BEEF-vdW predicts that a (1 0 0)-oriented surface of tetragonal Au<sub>2</sub>InZn<sub>2</sub> (space group I4/mmm) (9.2 Å thick film) (remark: doubtful: it includes the strain energy of another functional's geometry) has a surface energy of 0.71 J/m2. PBEsol gives a (1 0 0)-oriented surface of monoclinic In<sub>8</sub>Sn<sub>3</sub> (space group C2/m) (15.3 Å thick film) a surface energy of 0.47 J/m2. r2SCAN predicts that the (110) surface of PdAu2Sn2Sb2 (space group C2/m) (11.8 Å film) has a surface energy of 0.64 J/m2. SevenNet-0 (machine-learned potential) gives the (110) surface of CrMoAs2 (space group Pmc21) (14.5 Å film) a surface energy of 0.79 J/m2. PET-OMAD-S (machine-learned potential) predicts that a (1 0 1)-oriented surface of tetragonal AgPt<sub>4</sub> (space group I4/m) (9.9 Å thick film) has a surface energy of 1.98 J/m2. PBEsol gives a (1 1 0)-oriented surface of tetragonal AgC<sub>2</sub>K (space group P4/mmm) (12.0 Å thick film) a surface energy of 0.15 J/m2. MACE-MPA-0 (machine-learned potential) gives the (100) surface of BaCuSe2 (space group P4/nmm) (9.1 Å film) a surface energy of 0.47 J/m2. PBEsol predicts that a (1 0 0)-oriented surface of orthorhombic ordered Ta<sub>0.75</sub>Nb<sub>0.25</sub>N (space group Imm2) (7.3 Å thick film) has a surface energy of 3.38 J/m2.